## ferroelectric sodium nitrite, sheared by +3% between the [001] and [100] axes
PBEsol results
E_strained − E_unstrained: 0.183 meV per atom
τ: 0.148 GPa

## cubic STO, (001)-plane biaxial strain: -1.5%
LAK results
E_strained − E_unstrained: 6.898 meV per atom
mean in-plane stress σ_∥ (positive = tensile): -6.213 GPa